[r²SCAN+rVV10] K2PaCl4F2 (C2/m): Cl 3p PDOS per atom integrated over occupied states = 5.5, occupied Cl 3p band centre relative to the VBM = -4.38 eV, F 2p PDOS per atom integrated over occupied states = 5.4, occupied F 2p band centre relative to the VBM = -6.38 eV
[r2SCAN] CoPd9Zn2 (No. 123): Co 3d PDOS per atom integrated over occupied states = 7.5, occupied Co 3d band centre relative to E_F = -2.79 eV, Pd 4d PDOS per atom integrated over occupied states = 9.4, occupied Pd 4d band centre relative to E_F = -2.69 eV, Zn 3d PDOS per atom integrated over occupied states = 10, occupied Zn 3d band centre relative to E_F = -6.98 eV
[r²SCAN+rVV10] C9H11ClN2O (No. 2): N 2p PDOS per atom integrated over occupied states = 3.6, occupied N 2p band centre relative to the VBM = -6.84 eV, Cl 3p PDOS per atom integrated over occupied states = 5.7, occupied Cl 3p band centre relative to the VBM = -1.37 eV
[r²SCAN+U] K2CoCl4F2 (No. 12): F 2p PDOS per atom integrated over occupied states = 5.6, occupied F 2p band centre relative to the VBM = -3.18 eV